Ibam SiSe2(110) on Pnma GeSe(100); r²SCAN+rVV10; work of separation: 0.20 J/m²; shortest distance across: 3.35 Å; interface dipole: -0.16 eV
R-3m B(10-11) on Pna21 LiB3O5(210); r²SCAN+rVV10; work of separation: 1.68 J/m²; shortest distance across: 1.42 Å; interface dipole: 0.40 eV
cubic Au(111) on top of trigonal Ni2In3(0001); r²SCAN+rVV10; work of separation: 2.11 J/m²; shortest distance across: 2.62 Å; contact potential: 0.80 eV
F-43m ZnS(110) on Pnnm OsSb2(110); r²SCAN+rVV10; work of separation: 0.58 J/m²; shortest distance across: 2.62 Å; interface dipole: 0.44 eV
Pm-3m LaZn(100) on F-43m TiNiSn(100); r²SCAN+rVV10 (remark: this method failed a lab check: work of separation); work of separation: 2.70 J/m²
Pnnm PtO2(110) on Pmn21 Cu2MgSiS4(110); r²SCAN+rVV10; work of separation: 1.46 J/m²; shortest distance across: 1.88 Å; interface dipole: 1.89 eV
orthorhombic CoGe2(201) on top of rhombohedral LaAlO3(10-14); r²SCAN+rVV10 (remark: this method failed a lab check: work of separation); work of separation: 0.82 J/m²
Ta-terminated Ta2AlC(0001) (211 MAX structure) covered by TiN(001); r²SCAN+rVV10; work of separation: 2.84 J/m²; work of adhesion (at most twice the metal's surface energy): 2.84 J/m²; contact angle: 54 degrees; spacing: 2.16 Å